Simulation summary

According to PBEsol, Co<sub>5</sub>Pt (P-62m, No. 189) has a density of states N(E) averaged over approximately E<sub>F</sub> ± 0.2 eV of 0.813 states/eV per atom, a spin polarization near the Fermi level of -63.29 %, a largest on-site spin moment of 1.686 μ_B, an orbital part of the moment on the most strongly magnetic element of 0.067 μ_B, a G<sub>VRH</sub> of 113.8 GPa and a Young's modulus E in the Hill approximation of 296.3 GPa.
According to PBEsol, HgV<sub>8</sub> (I4/mmm, No. 139) has a density of states N(E) averaged over approximately E<sub>F</sub> ± 0.2 eV of 1.186 states/eV per atom.
At the vdW-DF-C09 level, Hf2CrNi (P4/mmm) shows a density of states N(E) averaged over approximately E<sub>F</sub> ± 0.2 eV of 0.977 states/eV per atom, an average Fermi velocity of 3.213 10⁵ m/s, a spin polarization near the Fermi level of -20.48 % and a largest on-site spin moment of 1.226 μ_B.
According to PBEsol, Al<sub>5</sub>CuPtAg (P4mm, No. 99) (in the unit cell of CoPtCuAl<sub>5</sub>) has a density of states N(E) averaged over approximately E<sub>F</sub> ± 0.2 eV of 0.344 states/eV per atom.